According to r²SCAN+SOC, SbP₅ (space group No. 11) (remark: doubtful: it includes the strain energy of another functional's geometry) has an energy of formation of 0.10 eV per atom.

At the hybrid DFT (HSE06) level, a neutral Bi-on-Zr antisite (next to 3 Bi, 2 Ga and 10 Zr) in Zr10Ga3Bi3 (space group P-62m) (32-atom cell) shows a density of states within about 0.4 eV of the Fermi level of 0.498 states/eV per atom.

At the DFT (PBEsol) level, the Ti_Ca defect in Ca₂PdIn₈ (space group No. 123) (25% Ti substitution) shows a lattice constant a of 4.620 Å, a lattice constant c of 11.83 Å, a mean distance from the doped site to its 13 nearest neighbours of 3.184 Å and a change in volume per atom of -3.498 %.

At the DFT (LDA) level, Pb substituting for V in ilmenite-type CuVO3 (space group R-3) (1 in 8) shows a computed gap between filled and empty levels of 0.000 eV.